Simulation summary

Q: What does PBEsol give for ordered Hf0.5Ti0.5O2 (P2_1/m)?
A: The unit-cell parameter a is 5.624 angstrom, the lattice constant b is 3.349 angstrom and the c lattice constant is 7.187 angstrom.